Computed values

[PET-OMat-S (machine-learned potential)] Si4CGe3 in R3m, neutral C-on-Si antisite defect (C_Si) (site 2 of 4), 32-atom simulation cell, with respect to the elemental phases: formation energy E_f = 1.61 eV
[PBEsol] In6PAs5 in P3m1, neutral missing In atom (v_In) (site 1 of 6), 36-atom simulation cell, with respect to the elemental phases (remark: doubtful: it includes the strain energy of another functional's geometry): formation energy E_f = 3.31 eV
[revTPSS] CsCl-type MnHg in Pm-3m, neutral Mn-on-Hg antisite defect (Mn_Hg), Hg-rich limit, 32-atom supercell (remark: doubtful: it includes the strain energy of another functional's geometry): formation energy E_f = 0.60 eV
[PBE] TaSiC2 in P3m1, neutral missing Si atom (v_Si) (site 2 of 2), (0001) biaxial strain ε = +1.5% (indexed on the ordered crystal's axes), 32 atoms per cell, elemental reference states: formation energy E_f = 5.12 eV
[MACE-MPA-0 (machine-learned potential)] CuInSe2 in P-4m2, neutral In vacancy, 32-atom cell, from the pure elements: formation energy E_f = 2.13 eV
[PBE] NiAs-type PtSn in P6_3/mmc, neutral Sn-on-Pt antisite defect (Sn_Pt), Sn-rich limit, 32-atom supercell: formation energy E_f = 0.99 eV
[PBE] PbSiC2 in P3m1, neutral Pb-on-Si antisite defect (Pb_Si) (site 1 of 2), 32-atom simulation cell, with respect to the elemental phases (remark: doubtful: it includes the strain energy of another functional's geometry): formation energy E_f = 3.16 eV
[PBE] IrAuAg2 in Pmm2, neutral Ir vacancy, 32-atom cell, from the pure elements: formation energy E_f = -0.12 eV
[SevenNet-0 (machine-learned potential)] Y3SiF5 in P-62m, neutral missing F atom (v_F) (3-fold site), 27-atom simulation cell, with respect to the elemental phases: formation energy E_f = 5.81 eV
[PBEsol] In5PAs3Sb in Cm, neutral missing In atom (v_In) (site 4 of 5), 30-atom simulation cell, with respect to the elemental phases (remark: doubtful): formation energy E_f = 2.71 eV
[revPBE] Al4SnO8 in C2/m, neutral missing Al atom (v_Al) (4-fold site), 26-atom simulation cell, with respect to the elemental phases (remark: doubtful: it includes the strain energy of another functional's geometry): formation energy E_f = 11.71 eV
[LDA] TiNb2Al9 in C2/m, neutral Ti-on-Nb antisite, 24-atom cell, from the pure elements: formation energy E_f = 0.05 eV
[revTPSS] tetragonal STO, neutral missing O atom (v_O) (6-fold site), 40-atom simulation cell, with respect to the elemental phases (remark: doubtful: it includes the strain energy of another functional's geometry): formation energy E_f = 5.51 eV
[r2SCAN] Ni3PtSi4 in Pm, neutral Pt-on-Ni antisite defect (Pt_Ni) (site 3 of 3), 32-atom simulation cell, with respect to the elemental phases: formation energy E_f = -0.39 eV
[PBEsol] Ag2Ti2SiGe in Pmn2_1, neutral Si-on-Ag antisite defect (Si_Ag) (next to 2 Ag, 3 Ge, 1 Si and 6 Ti), 24-atom simulation cell, with respect to the elemental phases: formation energy E_f = 0.04 eV
[PBEsol] cristobalite-type boron arsenate, neutral B-on-As antisite defect (B_As), 30-atom simulation cell, with respect to the elemental phases: formation energy E_f = 0.52 eV
[PBEsol] Al3V3N8 in Pm, neutral missing N atom (Va_N) (site 8 of 8), 28-atom simulation cell, with respect to the elemental phases (remark: doubtful): formation energy E_f = 3.22 eV
[SevenNet-0 (machine-learned potential)] InGaAl2O6 in R3, neutral Al self-interstitial (Al_i), 40-atom simulation cell, with respect to the elemental phases: formation energy E_f = 1.78 eV
[PBE+D3(BJ)] WMoS2Se2 in P3m1, neutral O interstitial (O_i), 36-atom simulation cell, with respect to the elemental phases: formation energy E_f = 0.30 eV
[r2SCAN] YIn2AlO6 in R3, neutral In-on-Y antisite defect (In_Y), 40-atom simulation cell, with respect to the elemental phases: formation energy E_f = 4.97 eV
[PBE] SnSi4C5 in R3m, neutral C vacancy (site 4 of 5), 30-atom cell, from the pure elements: formation energy E_f = 0.01 eV
[AM05] KLiTe in P4/nmm, neutral Te self-interstitial (Te_i), 24-atom supercell at +1.5% equibiaxial strain parallel to (001), pure elements as reservoirs (remark: doubtful: it includes the strain energy of another functional's geometry): formation energy E_f = 1.58 eV
[TPSS] C49 HfSi2 in Cmcm, neutral Hf-on-Si antisite (next to 6 Hf and 2 Si), 30-atom cell, Si-rich (remark: doubtful: it includes the strain energy of another functional's geometry): formation energy E_f = 3.15 eV
[PBEsol] HfNi4As2 in P42/mnm, neutral Ni-on-Hf antisite, 28-atom cell, from the pure elements: formation energy E_f = 2.53 eV
[PBEsol] Li2MnV3O8 in R3, neutral missing Li atom (Va_Li) (6-fold site), 28-atom simulation cell, with respect to the elemental phases (remark: doubtful: it includes the strain energy of another functional's geometry): formation energy E_f = 3.40 eV
[PET-OMat-S (machine-learned potential)] InGaAlSb3 in Cm, neutral missing Sb atom (v_Sb) (next to 1 Al, 1 Ga and 2 In), 36-atom simulation cell, with respect to the elemental phases: formation energy E_f = 2.21 eV
[PET-OMat-S (machine-learned potential)] wurtzite silicon carbide, neutral missing C atom (v_C), Si-rich limit, 36-atom supercell: formation energy E_f = 3.27 eV
[WC] tungsten(VI) oxide (WO3) in P4/mmm, neutral missing W atom (v_W), 32-atom supercell at +2% equibiaxial strain parallel to (001), O-rich growth conditions (remark: doubtful: it includes the strain energy of another functional's geometry): formation energy E_f = 8.50 eV
[PBE] TaNbC in P3m1, neutral missing C atom (v_C), 27-atom simulation cell, with respect to the elemental phases: formation energy E_f = 2.90 eV
[PET-OMat-S (machine-learned potential)] Cd3SSeTe in Imm2, neutral Te-on-S antisite defect (Te_S), 30-atom simulation cell, with respect to the elemental phases: formation energy E_f = 0.36 eV
[PET-OMAD-S (machine-learned potential)] TiNbW2Al12 in I4/mmm, neutral missing Al atom (v_Al) (next to 8 Al, 1 Nb, 1 Ti and 2 W), 32-atom simulation cell, with respect to the elemental phases: formation energy E_f = 1.65 eV
[PBEsol] InGa2AlP4 in R3m, neutral missing P atom (v_P) (next to 3 Al and 1 Ga), 32-atom simulation cell, with respect to the elemental phases (remark: doubtful): formation energy E_f = 3.73 eV